Calculated properties

crystal; space group; case; functional; remark; result
low quartz (SiO2); -; C interstitial, charge -1, spin 1/2, about C1 symmetry, nucleus: Si with 5 O at 1.64 to 1.84 Å, 3.01 Å from the atom with the most spin; PBEsol on HSE06 geometries; the isotropic part lacks core polarization; "isotropic ²⁹Si hyperfine coupling a -41.0 MHz; axial ²⁹Si hyperfine coupling b (A∥ = a + 2b) -3.42 MHz"
unsupported 5-cation-layer Hf0.5Zr0.5O2 (101) slab cleaved from the tetragonal P42/nmc phase; -; cations ordered in alternating Hf and Zr planes, 3 NH3 added to each face of the 45 Å² surface cell, Miller indices for a 3.6 × 3.6 × 5.2 Å cell; LDA on r²SCAN+rVV10 geometries; "not checked against measurements; it may have no barrier to the lower form; some molecules are loosely bound and turn easily; sensitive to the arrangement of H; only metastable"; magnitude of the difference between its faces' vacuum levels 0.41 eV
amorphous In-Ga-Zn oxide (In:Ga:Zn = 1:3:6); -; "O vacancy holding one H (charge 0; as H on metal; the missing O was bonded to 1 In, 2 Ga and 1 Zn; nearest metals Ga at 1.7 Å, Ga at 1.9 Å, Zn at 1.9 Å, In at 2.6 Å and Ga at 3.2 Å)"; DFT (r2SCAN); "not checked against measurements; a learned potential made the glass; this form is never the stable one in HSE06"; "standard deviation of the whole ESR pattern from In, Ga and H hyperfine splittings 68.4 mT; standard deviation of the whole ESR pattern from In, Ga and H hyperfine splittings (without the nucleus that adds most) 43.0 mT; participation ratio of the spin (as a share of a cell of about 150 atoms) 0.057"
bare W(110); -; "reaction HfCpCl3 → Hf(C5H5)Cl2* + Cl* (HfCpCl3 = trichloro(cyclopentadienyl)hafnium) at a full inhibitor layer of acetylacetone (enol) (bound by Hacac → C5H7O2* + ½ H2; 2.7 per nm²), less one molecule per cell,, 1.48 nm² cell, gas at 10 Pa"; transition-state theory on r²SCAN+rVV10; "not checked against measurements; the product can fall back, so it assumes a further step that takes 1 s; with estimated vibrations"; "log10 of the net rate per site in s⁻¹, ignoring competing reactions (150 °C) -2.1; log10 of the net rate per site in s⁻¹, ignoring competing reactions (250 °C) -1.7; log10 of the net rate per site in s⁻¹, ignoring competing reactions (350 °C) -1.4"
gas-phase reaction [LuMe3]2 → 2 LuMe3; -; -; r²SCAN-D4//PBE0-D3(BJ); not checked against measurements; dissociation enthalpy at 298 K 227.4 kJ/mol
bulk HfF4 crystal; C2/c; etch reaction HfF4(s) + 4 Hhfac(g) → Hf(hfac)4(g) + 4 HF(g); RPBE//r²SCAN+rVV10; only r2SCAN+rVV10 has a lab check's verdict; overall reaction energy per atom removed 1.79 eV
β-Si3N4(0001) with NH2 and NH coverages of 6.0 and 6.0 nm⁻²; -; "band of the N-H stretch of hydrogen-bonded NH2 bonded to two Si (the lower in wavenumber of 2 such; one mode per cell) at the reacting site before the step N-MoF5* + NH3 → N-MoF4(NH2)* + HF (earlier: MoF6 binds at N-H and loses F as HF; one surface proton had also moved), cell covering 1.5 square nanometres"; DFT-PBEsol; "not checked against measurements; rough, from few k-points"; infrared intensity (per cell, summed over both in-plane directions) 1700 km/mol
amorphous InGaZnO_x (In/Ga/Zn molar ratio 2/1/2); -; "Zn atom (neighbours O at 2.03, 2.05, 2.06 and 2.09 Å; nearest metal In at 2.97 Å; 2.15 Å from the defect) at an O vacancy (charge +1; the missing O was bonded to 2 Ga and 1 Zn; nearest metals Ga at 1.6 Å, Zn at 2.2 Å, Ga at 2.7 Å, Zn at 2.9 Å and Ga at 3.4 Å)"; DFT (r2SCAN); "a learned potential made the glass; this form is never the stable one in HSE06"; "net s spin on the atom (in its PAW sphere) 0.009 electrons; net p spin on the atom (in its PAW sphere) 0.012 electrons; net d spin on the atom (in its PAW sphere) 0.013 electrons"
bare Mo(110) surface; -; reaction NH3 → NH2* + H* (dissociative adsorption), cell cross-section 1.12 nm² parallel to the surface; RPBE//r²SCAN+rVV10; not checked against measurements; "adsorption energy before reaction (negative if bound) -0.67 eV; reaction energy (from the separated reactants to the product) -1.20 eV; reaction energy (from the separated reactants to the product, at the best site found) -1.32 eV"
amorphous SiO2 containing one OH for every six silicon atoms (simulated as Si36O75H6); -; reaction Si-OH + H2O → Si-OH + H2O of one molecule with one Si-OH bond, for cleavage of one typical Si–O bond of length 1.62 Å, Si center bound to 4 O, departing O bound to 1 H and 1 Si, Si–O–H angle 118°; rev-vdW-DF2 on r²SCAN+rVV10 geometries; "barely checked against measurements; the glass is a bond-switching model; probably about 0.2 eV too low, to judge by coupled cluster on molecules; the highest of 2 saddles"; "transition-state energy (relative to the free gas and the empty glass) 0.96 eV; activation barrier (from the molecule's lowest state beside the bond) 1.40 eV"
interstitial Cl in amorphous In-Zn oxide (In:Zn = 1:5); -; at a site where it rests at charge -1 as a chloride ion, with Cl bonded to Zn at 2.45 Å, Zn at 2.46 Å, Zn at 2.51 Å, In at 2.73 Å, Fermi level at the conduction band minimum, against ½Cl2; DD-PBE0; "a learned potential made the glass; not checked against measurements; one site in one model"; formation energy (charge -1) -0.85 eV
chd adsorbed on Ru(10-15); -; chd: 1,3-cyclohexadiene; detailed balance with unit sticking on RPBE//rev-vdW-DF2; the same calculation in rev-vdW-DF2 missed its lab check on binding energies; "log10 of the desorption rate constant in s⁻¹ (200 °C) 0.9; log10 of the desorption rate constant in s⁻¹ (300 °C) 3.8; log10 of the desorption rate constant in s⁻¹ (400 °C) 5.8"
single Si-for-Rh substitution 2.3 Å under the mixed Al–Rh termination of RhAl(110); -; -; rev-vdW-DF2; metastable, as a structure with a displaced host atom lies lower; "height of Si above the clean surface's top atoms -1.68 Å; displacement of Si from the lattice site 0.62 Å; distance from Si to the nearest Rh 2.45 Å; distance from Si to the nearest Al 2.61 Å; Bader charge of Si -0.22 e; largest displacement of a host atom 0.56 Å"
amorphous InGaZnO_x (In/Ga/Zn molar ratio 4/2/3); -; "O atom (neighbours Ga at 1.92 Å (which has 4 O), Zn at 1.94 Å (4 O), Ga at 1.98 Å (5 O), In at 2.63 Å (5 O); 3.35 Å from the defect) at an O vacancy (charge 0; the missing O was bonded to 2 In and 1 Ga; nearest metals Ga at 1.4 Å, In at 1.8 Å, In at 2.3 Å, Zn at 2.7 Å and Zn at 3.4 Å)"; LAK on r²SCAN geometries; "such values missed their lab check; a learned potential made the glass; the sign means little, as η is near 1"; "quadrupole coupling C_Q of ¹⁷O -2.67 MHz; field-gradient asymmetry η 0.89"
gas-phase ion-pair formation e⁻ + SiH2(NEt2)2 → SiH(NEt2)2⁺ + H⁻ + e⁻; -; -; PBE0-D3(BJ)//ωB97X-D3(BJ); not checked against measurements; thermochemical threshold energy at 0 K 8.41 eV
gas-phase reaction SiI3OC(CH3)(CHC(CH3)(O)) → SiIOC(CH3)(CHC(CH3)(O)) + I2; -; -; ωB97M(2)//PBE0-D3(BJ); not checked against measurements; reaction enthalpy at 298 K 186.0 kJ/mol
Al(C2H5)(MeCp) adsorbed on Al/Sc-terminated Al3Sc(111); -; -; r²SCAN+rVV10//rev-vdW-DF2; the same calculation in rev-vdW-DF2 missed its lab check; formation energy (against Al(s), CH4(g) and H2(g)) 7.44 eV
bare Ge(001)-2×1 surface; -; reaction Si3H8(g) → SiH(SiH3)2* + H* (dissociative adsorption) at the two atoms of one dimer (bare Ge and bare Ge), cell cross-section 2.56 nm² parallel to the surface; RPBE//r²SCAN+rVV10; not checked against measurements; "adsorption energy before reaction (negative if bound) 0.49 eV; reaction energy (from the separated reactants to the product) -0.69 eV"
Al2O3 on the cation-terminated In0.5Ga0.5As(001) surface; -; "Ga atom (bonded to 1 O at 1.80 Å and 2 As at 2.42 to 2.50 Å; 0.0 Å from the defect's centre; 0.9 Å into the In0.5Ga0.5As from the interface) at a Ga dangling bond (backed by two As and one O) (charge +1; 0.9 Å into the In0.5Ga0.5As from the interface) in a stack"; r²SCAN ΔSCF on HSE06 geometries; "atoms' shifts narrowly missed their lab check; one small model of the interface; the alloy is an ordered stand-in"; core-level Ga 2p binding-energy shift (relative to the same atom without the defect) 1.14 eV
HfO2 in the polar orthorhombic phase (space group Pca2_1, No. 29) with uncompensated V_O on 3.12% of O sites; -; (001) thin film biaxially strained by +2%, Hf32O62 simulation cell, single-domain state, x_1 along the long axis, x_3 along P measured from fluorite; DFT-PBEsol; not checked against measurements; "elastic constant C44 86 GPa; elastic constant C55 77 GPa; elastic constant C66 113 GPa"
a-Al2O3 with an OH site density of 7.2 sites/nm²; -; (tert-butyl)phosphine adsorbed, cell footprint 1.11 nm²; r²SCAN+rVV10; "one patch of a glass that a learned potential made; the slab has a lower form"; "change in the cell's dipole moment on adsorption (positive if its positive end points outward) 0.44 e Å; zero-point correction to the adsorption energy 0.06 eV; harmonic entropy of adsorption (250 °C, 1 bar) -172 J/(mol K)"
CH3C(CH2)NH2 adsorbed on Mo/N-terminated β-Mo2N(001); -; -; r²SCAN+rVV10//rev-vdW-DF2; the same calculation in rev-vdW-DF2 missed its lab check; "adsorption energy (negative if bound) -2.40 eV; formation energy (against CH4(g), NH3(g) and H2(g)) 1.24 eV"
gas-phase dissociation AsH(NMe2) → AsH + NMe2; -; -; CCSD(T)//ωB97X-D3(BJ); not checked against measurements; bond dissociation energy at 0 K 2.33 eV
wurtzite CdS; -; substitutional Cl on the S site, optimal growth conditions for doping, Cl at -2.14 eV and S at -1.57 eV on a chemical-potential scale where the pure elements are 0; r²SCAN+rVV10 with HSE06 band edges; not checked against measurements; "formation energy with Fermi level at valence band top (charge +1) -1.37 eV; formation energy with Fermi level in mid gap -0.25 eV"